First-principles data

## beta-silicon nitride, C–P defect pair (C_N–P_Si), charge +1, spin 1/2, on the N site with 3 Si at a mean 1.73 Å, about Cs symmetry, nucleus: N with 1 P at 1.66 Å and 2 Si at 1.78 Å, 2.77 Å from the atom with the most spin, mean of 2 alike
PBEsol on HSE06 geometries results
isotropic ¹⁴N hyperfine coupling a: 3.04 MHz
axial ¹⁴N hyperfine coupling b (A∥ = a + 2b): 1.30 MHz
quadrupole coupling eQVzz/h of ¹⁴N: -2.95 MHz
net spin on the atom (in its Voronoi cell): 0.021 electrons

## wurtzite gallium nitride (P63mc, no. 186), Si–vacancy defect pair (Si_Ga–V_Ga), charge -1, spin 1/2, about C1 symmetry, nucleus: N with 4 Ga at 1.95 to 1.96 Å, 2.97 Å from the atom with the most spin
r²SCAN on HSE06 geometries results
remark: in a test radical the isotropic part was over 25% off the all-electron value
isotropic ¹⁴N hyperfine coupling a: 5.52 MHz
axial ¹⁴N hyperfine coupling b (A∥ = a + 2b): 2.19 MHz